Calculated properties

PBE+U run on CdO (Fm-3m) finished: shear modulus (VRH average) = 52.98 GPa, Hill Young's modulus EH = 141.5 GPa, ν_VRH = 0.335, isotropic aggregate VP = 5.183 km/s, aggregate shear-wave velocity VS = 2.582 km/s, Debye temperature derived from elastic moduli = 363.0 K; vs observed: Debye temperature = 415 K (cubic)
PET-OMat-S (machine-learned potential) run on hafnium zirconium titanium nitride HfZrTiN3 (P3m1, trigonal) finished: shear modulus (VRH average) = 143.5 GPa, Hill Young's modulus EH = 360.0 GPa, c11 = 421.0 GPa, c12 = 138.7 GPa, c13 = 167.5 GPa, c33 = 404.4 GPa
PET-OMAD-S (machine-learned potential) run on yttrium gallium aluminum nitride Y2GaAl2N5 (R3m, rhombohedral) finished: shear modulus (VRH average) = 46.06 GPa, Hill Young's modulus EH = 124.7 GPa, c11 = 227.5 GPa, c12 = 93.59 GPa, c13 = 82.18 GPa, c33 = 312.3 GPa
MACE-MPA-0 (machine-learned potential) run on Mn2CoNiSb2 (R3m) finished: shear modulus (VRH average) = 61.74 GPa, Hill Young's modulus EH = 155.8 GPa, c11 = 194.8 GPa, c12 = 69.24 GPa, c13 = 64.22 GPa, c33 = 197.1 GPa
rigid-ion Morse (force field) run on LiCrTiO4 (Imma) finished: shear modulus (VRH average) = 77.12 GPa, Hill Young's modulus EH = 196.3 GPa, ν_VRH = 0.273, isotropic aggregate VP = 8.048 km/s, aggregate shear-wave velocity VS = 4.497 km/s, Debye temperature derived from elastic moduli = 678.0 K
PET-MAD-S 1.6 (machine-learned potential) run on vanadium niobium tantalum carbide V2NbTa2C5 (Cm, monoclinic) finished: shear modulus (VRH average) = 147.0 GPa, Hill Young's modulus EH = 360.2 GPa, ν_VRH = 0.225, isotropic aggregate VP = 6.474 km/s, aggregate shear-wave velocity VS = 3.856 km/s, Debye temperature derived from elastic moduli = 583.0 K
PET-OMat-S (machine-learned potential) run on lithium yttrium sulfide LiYS2 (R-3m, rhombohedral) finished: shear modulus (VRH average) = 27.31 GPa, Hill Young's modulus EH = 68.91 GPa, c11 = 112.5 GPa, c12 = 31.61 GPa, c13 = 21.60 GPa, c33 = 71.50 GPa
PET-OMAD-S (machine-learned potential) run on gallium aluminum antimonide GaAlSb2 (F-43m, cubic) finished: shear modulus (VRH average) = 27.69 GPa, Hill Young's modulus EH = 69.65 GPa, maximum phonon frequency at Γ (simulation cell) = 334.7 cm^-1, energy relative to the P-4m2 ordering = -1.017 meV atom⁻¹, ν_VRH = 0.258, theoretical Vickers hardness (Hv, empirical model) = 4.181 GPa; vs observed: Al0.5Ga0.5Sb (alloy, F-43m): Knoop hardness = 335 kgf/mm², or 3.29 GPa (polycrystal)
PET-OMat-S (machine-learned potential) run on Mg2Cd3S4Te (I-4m2) finished: shear modulus (VRH average) = 16.19 GPa, Hill Young's modulus EH = 43.75 GPa, c11 = 78.93 GPa, c12 = 29.31 GPa, c13 = 41.71 GPa, c33 = 58.70 GPa
PET-OMat-S (machine-learned potential) run on RhPtCu6 (P-6m2) finished: shear modulus (VRH average) = 51.52 GPa, Hill Young's modulus EH = 140.2 GPa, c11 = 244.5 GPa, c12 = 147.6 GPa, c13 = 112.0 GPa, c33 = 270.6 GPa
PET-OMat-S (machine-learned potential) run on Li3NbS4 (P-43m), on the lattice of Li3CrS4 finished: shear modulus (VRH average) = 13.70 GPa, Hill Young's modulus EH = 32.06 GPa, c11 = 43.08 GPa, c12 = 2.74 GPa, c44 = 10.53 GPa, ν_VRH = 0.170
PET-OMat-S (machine-learned potential) run on Ag2CdGeSe4 (Aem2, orthorhombic) finished: shear modulus (VRH average) = 13.63 GPa, Hill Young's modulus EH = 37.15 GPa, maximum phonon frequency at Γ (simulation cell) = 254.2 cm^-1, energy relative to the I-4 ordering = 4.661 meV atom⁻¹
DFT (PBEsol) run on cesium yttrium copper sulfide CsY2CuS4 (Cmcm, orthorhombic) finished: shear modulus (VRH average) = 33.76 GPa, Hill Young's modulus EH = 85.16 GPa
SevenNet-l3i5 (machine-learned potential) run on Mn3Co3GaPb intermetallic (P4mm, tetragonal) finished: shear modulus (VRH average) = 66.60 GPa, Hill Young's modulus EH = 158.0 GPa, c11 = 142.5 GPa, c12 = 10.61 GPa, c13 = 82.26 GPa, c33 = 189.2 GPa
DFT (PBEsol) run on silver indium gallium sulfide Ag2InGaS4 (I-4, tetragonal) finished: shear modulus (VRH average) = 18.82 GPa, Hill Young's modulus EH = 51.66 GPa, c11 = 84.00 GPa, c12 = 60.73 GPa, c13 = 59.67 GPa
WC run on SrCuGaP2 (I-4m2) finished: shear modulus (VRH average) = 20.88 GPa, Hill Young's modulus EH = 57.13 GPa, c11 = 164.2 GPa, c12 = 27.55 GPa, c13 = 39.35 GPa, c33 = 115.2 GPa